## fcc Al, substitutional Si, substitution level 1/27
revTPSS results
density of states within about 0.4 eV of the Fermi energy: 0.426 states/eV per atom